Formula & System & Method & Remark & Initial-state O 1s binding-energy shift (relative to its element's mean in the defect-free film) [eV] & Initial-state O 1s binding-energy shift (relative to the same atom without the defect) [eV] \\
\hline
a-InGaZnO$_4$ (cooling rate 3 K/ps) & O atom (bonded to 1 In, 1 Ga and 1 Zn; 3.88 Å from the defect) at an O vacancy holding one H (charge -1; as H on metal; the missing O was bonded to 2 In and 1 Zn; nearest metals In at 1.8 Å, In at 1.8 Å, Zn at 2.0 Å, Ga at 3.0 Å and Ga at 3.4 Å) & r2SCAN meta-GGA & not checked against measurements; a learned potential made the glass; metals trap two of the electrons, and in HSE06 such forms are almost never as stable as charge +1; without the cell's charged background, about 0.2 eV higher per unit of positive charge; with the core hole its sign may differ & 0.12 & 0.22 \\